hybrid DFT (HSE06) gives BaPb₃ (No. 166) (r2SCAN structure) a ⟨vF⟩ of 7.77 ×10⁵ m/s.
r2SCAN+rVV10//rev-vdW-DF2 gives the reaction Al(CH3)* → Al* + CH3* on Al/Ni-terminated NiAl(110) precovered with 12.8 Al per nm² (0.94 nm² cell) (remark: this method puts whole depositions too far uphill; the surface itself rearranges) a reaction energy relative to isolated adsorbed species, without coadsorbate interactions of 0.40 eV.
PBE0-D3(BJ) gives gaseous Si(CH2SiMe3)Cl3 a R(Si-C), central atom-ligand of 1.830 angstrom, a R(Si-Cl), central atom-ligand of 2.044 angstrom, an IAO partial charge of the central Si atom of 1.16 e and a Bader partial charge on the Si centre of 2.91 e.
ωB97X-D3(BJ) gives an intermediate of the gas-phase ligand exchange In(CH3)3 + AlH3 → InH(CH3)2 + AlH2(CH3) (singlet, with both the old and the new bonds) a ΔS(298 K, 1 bar) relative to separated reactants of -159.4 J/(mol K), a r(In–Al) for the extra bond linking the two reactants of 2.76 angstrom, a Mayer bond order (MBO) of the additional In–Al bond linking the reactants of 0.22 and a q_Hirshfeld (first reactant fragment) of 0.16 e.
r2SCAN on r2SCAN+rVV10 geometries predicts that an N atom (in C5H9N2, which has no bond to the surface; bonded to 3 C; one of 2 alike) of reacted 1,3-dimethylimidazol-2-ylidene (turned into C5H9N2 (with H from the slab, with no bond to the surface)) on O/TiN(111) (1 ML in bulk-continuation N sites, 1/3 of the O present as OH) (coverage 1.08 per nm²) (remark: an idealized termination; other products may be lower) has a ground-state q_Bader(N) of -1.32 e.
ωB97M-V/SMD//B3LYP-D4 gives transition state 3 in the aqueous-phase Si–O scission of the SiO₂ model cluster SiF₃-OSiH₃ by H₂SO₄ (3 further explicit waters, etchant at 1 mol/L, its parts already together, associative path; at this point: Si-O breaks) a WBI(Si–O_leaving) of 0.20, an intrinsic atomic orbital (IAO) charge on the Si center of 2.08 e and an IAO partial charge of the leaving oxygen atom of -0.86 e.
transition-state theory on ωB97M(2)//PBE0-D3(BJ) gives the gas-phase reaction ZnH(OiPr) → ZnH(OH) + propene (remark: not checked against measurements) a common logarithm of the unimolecular rate coefficient in the high-pressure limit (s⁻¹), 200 °C of -14.5, a common logarithm of the unimolecular rate coefficient in the high-pressure limit (s⁻¹), 300 °C of -9.5 and a common logarithm of the unimolecular rate coefficient in the high-pressure limit (s⁻¹), 400 °C of -6.0.
transition-state theory on rev-vdW-DF2//r2SCAN+rVV10 gives the reaction N-H* + HfCp2Me2 → N-Hf(C5H5)Me2* + CpH (HfCp2Me2 = bis(cyclopentadienyl)dimethylhafnium) on amorphous Si3N4 with 4.3 NH2 and 4.3 NH per nm² (1.16 nm² cell, gas at 10 Pa) (remark: this method missed its lab check on sticking probabilities; an approximate top, which may be no true saddle; its edge-sharing tetrahedra may be unusually reactive; one patch of a glass that a learned potential made; the slab has a lower form; with estimated vibrations) a log10 of the net turnover frequency in s⁻¹ at 150 °C, neglecting competing reactions of -16.3, a log10 of the net turnover frequency in s⁻¹ at 250 °C, neglecting competing reactions of -13.6, a log10 of the net turnover frequency in s⁻¹ at 350 °C, neglecting competing reactions of -11.7 and a log10 of the net turnover frequency in s⁻¹ at 450 °C, neglecting competing reactions of -10.3.
DFT (r2SCAN) predicts that an O atom (bonded to 3 In and 1 Zn; 3.68 Å from the defect) at an O vacancy (charge 0; the missing O was bonded to 3 In; nearest metals In at 1.3 Å, In at 2.2 Å, In at 3.0 Å, Zn at 3.3 Å and In at 3.3 Å) in amorphous In-Ga-Zn-O (In:Ga:Zn = 5:1:6) (remark: not checked against measurements; a learned potential made the glass; includes a lasting rearrangement of the glass; with the core hole its sign may differ) has an initial-state O 1s core-level shift (CLS) from the mean O binding energy in the defect-free film of 0.68 eV and an initial-state O 1s core-level binding energy shift relative to the same atom in the defect-free structure of -0.06 eV.
HSE06 (relaxed in HSE06) predicts that vacant O site in amorphous In–Ga oxide (In:Ga = 1:2) (180-atom sample no. 5) (remark: a learned potential made the glass; not checked against measurements; the RPA puts such levels lower in energy) has an E_CBM − ε(+2/0), each charge state in its own ground-state site of -0.14 eV.
LAK on r2SCAN geometries gives an O atom (bonded to 3 Ga at 1.85 to 1.94 Å) in amorphous InGaZnO4 of low density (4.75 g/cm³) (defect-free, quenched sample 1) (remark: such values missed their lab check; a learned potential made the glass) a nuclear quadrupole coupling constant C_Q of ¹⁷O of 3.90 MHz.
rev-vdW-DF2 gives an ordered monolayer of the carboxylic acid C13H10O2 (R-COOH → RCOO* + H*, R = biphenyl-4-yl, H* on a surface anion) on bare α-Al2O3(0001) (3.41 molecules per nm², 2 per cell) (remark: not checked against measurements) an average reaction energy per adsorbate (uncoated surface and gas as reference, negative = favourable) of -2.95 eV and a monolayer formation energy per unit area from the uncoated surface and the gas (negative if favourable) of -10.0 eV/nm².
LDA on r2SCAN+rVV10 geometries predicts that Si dopant on the Zr site at the 180° (010) domain wall in orthorhombic Pca2_1 ZrO₂ (with the tetragonal pattern reversed and the polar layers in register, which is locally Pbca, charge 0, defect at (0, 0, 0) of the non-polar parent's cell, one defect per 54 Å² of wall) (remark: not checked against measurements) has a defect-to-DW binding energy (positive means attraction) of 0.013 eV and an absolute value of the defect energy difference between the two domains of 0.000 eV.
DFT (PBEsol) gives a 4-atom Au cluster on bare TiC(100) (unreacted with the surface) (remark: the same calculation in r2SCAN+rVV10 missed its lab check) an energy of the heaped or upright form less the flat-lying form of -0.43 eV.
HSE06 + transition-state theory with r2SCAN prefactors predicts that the molecular H₂ interstitial defect in amorphous GaZnO (Ga/Zn = 1/2) (mean over sites beside voids) (remark: a learned potential made the glass; not checked against measurements) has a common logarithm of the H₂ jump rate over the lowest barrier, per second, 100 °C, charge state 0 of 0.0, a common logarithm of the H₂ jump rate over the lowest barrier, per second, 250 °C, charge state 0 of 3.4 and a common logarithm of the H₂ jump rate over the lowest barrier, per second, 400 °C, charge state 0 of 5.4.
ωB97M-V/C-PCM//B3LYP-D4 gives water attack on the SiN_x model cluster Si(NH₂)₂(OH)-NH₂ in the aqueous phase with rupture of the Si–N bond (3 further explicit waters, in pure water, associative path) (remark: this method missed its lab check; ωB97M-V's Si-N barriers are far below those from measured etch rates) a largest free energy barrier at 25 °C measured from the reactants or any preceding minimum of 70.1 kJ mol⁻¹ and a log10 k (Eyring, per bond, k in s⁻¹, 25 °C, pure water) of 0.5.
PBEsol + Boltzmann transport with electron-phonon scattering predicts that L12 TaIr3 (Pm-3m) (remark: the same calculation in r2SCAN missed its lab check on Hall coefficients for a constant mean free path) has an ordinary RH (295 K, B → 0) of 4.22 ×10⁻¹⁰ m³/C and a lattice-scattering-limited Hall mobility at 295 K of 54 cm²/Vs.
DFT (r2SCAN) predicts that P on C's site in Si2CN4 (Aea2) has a Bader charge on P for defect charge state q = +1 of 3.34 e and a Bader charge on P for defect charge state q = -1 of 1.99 e.
hybrid DFT (HSE06) gives a nearest-neighbor V_Sn–Si_Sn pair in rutile O₂Sn (No. 136) (in the lowest form on its migration path) (remark: a rival form or path lies close; not checked against measurements) a lowest principal value of the defect elastic dipole, q = -4, Fermi energy at the valence-band maximum (expansion positive) of -4.9 eV, a P2 (principal elastic dipole components ordered P1 ≤ P2 ≤ P3, positive = expansive), q = -4, EF = E_VBM of -3.4 eV and a maximum eigenvalue of the elastic dipole tensor Pij for q = -4 and EF = E_VBM (positive = expansive) of -2.9 eV.
DD-RSH-CAM gives Ce_B in hexagonal BN (remark: not checked against measurements) a FWHM at room temperature of the luminescence from electron capture by a centre of charge +1 of 0.68 eV.
r2SCAN ΔSCF on r2SCAN+rVV10 geometries gives a C atom (bonded to 3 H and C; one of 3 alike) of gaseous dicobalt hexacarbonyl tert-butylacetylene (CCTBA) (isolated molecule) a C 1s binding energy (referenced to the vacuum level, calibrated to one measured line) of 290.51 eV, a carbon 1s core-electron binding energy shift (ΔCEBE) from C bonded to 4 H in gaseous CH₄ of -0.33 eV, an initial-state component of the C 1s binding energy shift with respect to C coordinated by 4 H atoms in gaseous CH₄ of 0.73 eV and a C 1s core-level shift minus its initial-state part, relative to C bonded to 4 H in gas-phase CH₄ of -1.06 eV.
LC-ωPBE-D3(BJ)/SMD//B3LYP-D4 with no outer waters gives the aqueous conversion of [Y(HO2)(H2O)6]²⁺ (distorted dodecahedral, singlet, ligand bound by 1 O and 1 OH, protonated at coordinated O) to [Y(HO2)(H2O)7]²⁺ (dodecahedral, singlet, ligand bound by 1 O, protonated at O) (balanced by liquid water; ligand, in any protonation state: peroxide) (remark: not checked against measurements) a standard-state Gibbs free energy change (25 °C) of 19.2 kJ mol⁻¹.
r2SCAN+rVV10 predicts that the reaction Zn* + 2 F* + HCl(g) → Zn vacancy + ZnFCl(g) + HF(g) at a top Zn atom (originally bonded to 5 F) on (110) ZnF₂ (1.65 nm² cell) (remark: this method missed its lab check on which materials etch) has a ΔE_overall per atom removed of 3.36 eV.
DFT (r2SCAN) gives interstitially incorporated Na in amorphous InGaZnO₄ (charge +1, mean over cells' lowest sites) (remark: a learned potential made the glass) a Bader charge on the Na atom of 0.88 e and a total spin moment M_tot of 0 μ_B.